Calculated properties

lanthanum yttrium scandium oxide La2YScO6 (Pm), neutral O vacancy (site 3 of 6), 30-atom cell, from the pure elements / LAK (remark: doubtful: it includes the strain energy of another functional's geometry) / formation energy: 6.7 eV